DFT results

compound, symmetry, case, theory, remark, result, measured
(110)-oriented titanium(III) nitride surface, -, 5.9 Å film, DFT (PBEsol), -, DOS within ~0.2 eV of EF 0.486 states/eV per atom, -
(010)-oriented MnP-type palladium monosilicide surface, -, 3.5 Å film, DFT (PBE), doubtful, DOS within ~0.2 eV of EF 0.478 states/eV per atom, -
(110)-oriented FePt2Ni surface, P4/mmm, 3.8 Å film, DFT (LDA), -, DOS within ~0.2 eV of EF 1.499 states/eV per atom; spin polarization around the Fermi energy -64.09 %; maximum site-projected spin moment 3.196 Bohr magnetons, -
titanium monosilicide, Cmmm, -, WC, -, DOS within ~0.2 eV of EF 0.571 states/eV per atom; ⟨vF⟩ 4.425 10⁵ m/s, -
vanadium(IV) oxide(R), -, "(100) face, 4.5 Å film", DFT (PBE), -, DOS within ~0.2 eV of EF 0.369 states/eV per atom; spin polarization around the Fermi energy 99.88 %; maximum site-projected spin moment 1.163 Bohr magnetons, -
(11-20)-oriented ScBC surface, P6_3/mmc, 4.4 Å film, DFT (r2SCAN), -, DOS within ~0.2 eV of EF 0.441 states/eV per atom, -
(001)-oriented Ta3Ge4Si2 surface, C2, 13.4 Å film, optB86b-vdW, -, DOS within ~0.2 eV of EF 0.631 states/eV per atom, -
(010)-oriented Ti2SiGe surface, Cmmm, 6.5 Å film, vdW-DF-C09, -, DOS within ~0.2 eV of EF 0.662 states/eV per atom, -
Pt2Ga3, -, "(0001) slab, about 10 Å thick, with Al for the outermost Ga", DFT (PBEsol), -, DOS within ~0.2 eV of EF 0.189 states/eV per atom, -
Mg3Cd, -, "(111) slab, about 8 Å thick, with Bi for the outermost Cd", DFT (LDA), doubtful, DOS within ~0.2 eV of EF 0.338 states/eV per atom, -
L10 NiFe, -, -, WC, -, DOS within ~0.2 eV of EF 0.647 states/eV per atom; ⟨vF⟩ 4.449 10⁵ m/s; spin polarization around the Fermi energy -41.00 %; maximum site-projected spin moment 2.643 Bohr magnetons, "Fe0.5Ni0.5 (alloy, Fm-3m): ordered moment 2.54 μB (single crystal, for Fe, 300 K, disordered, neutron scattering)"
W3GeSi5, Fmm2, "(010) surface, 20.5 Å film", DFT (LDA), -, DOS within ~0.2 eV of EF 0.365 states/eV per atom, -